Simulation summary

formula  space group  system  theory  remark  result
monoclinic Ga2O3  -  point defect B_Ga, on the 4i site with 4 O neighbours at a mean 1.85 Å  r2SCAN with HSE06 band edges + a polaron self-interaction correction  the host's gap may be too narrow  (+1/0) charge transition level above the VBM 1.15 eV
monoclinic As2Se3  #14  point defect Ag_i  DD-RSH-CAM  a lower state may be missing; less sure for a partly filled d or f shell; this method missed its lab check  (+1/-1) charge transition level above the VBM 1.84 eV; (+1/-1) charge transition level below the CBM 0.31 eV